HSE06 hybrid DFT predicts that the Sc₂Cu₂Sn(101) surface (P4/mbm, No. 127) (6.2-Å-thick slab) (remark: doubtful: it includes the strain energy of another functional's geometry) has a specific surface energy of 1.43 J/m2. r²SCAN+SOC gives the Mg₂AuAg(110) surface (Fm3̄m, No. 225) (18.5-Å-thick slab) (remark: doubtful: it includes the strain energy of another functional's geometry) a specific surface energy of 0.96 J/m2. DFT (PBEsol) gives the Ru₅Pt₂(010) surface (Immm, No. 71) (3.8-Å-thick slab) a specific surface energy of 3.05 J/m2. DFT (PBEsol) gives the TiTaO₄(001) surface (P2/c, No. 13) (7.5-Å-thick slab) a specific surface energy of 1.47 J/m2.